hexagonal perovskite-related Ba$_7$Nb$_4$MoO$_{20}$ | HSE06 | mean atomic volume 15.4 A^3/atom
orthorhombic Gd$_2$TiO$_5$ | r²SCAN | mean atomic volume 13.9 A^3/atom
orthorhombic As4 O12 Ti3 (space group Ccc2) | HSE06 | mean atomic volume 13.3 A^3/atom
La2GaSe (space group Cmcm) | r²SCAN | mean atomic volume 28.7 A^3/atom
triclinic O31 S1 Si8 Zn16 (space group P1) | r2SCANh | mean atomic volume 11.5 A^3/atom
hexagonal C2 Sn1 Ti3 (space group P6$_3$/mmc) | LDA | mean atomic volume 12.7 A^3/atom
orthorhombic Ge3 Li1 Te4 (space group Amm2) | r2SCAN+rVV10 | mean atomic volume 25.7 A^3/atom
rhombohedral B1 Ga1 Pt3 (space group R32) | r²SCAN | mean atomic volume 14.7 A^3/atom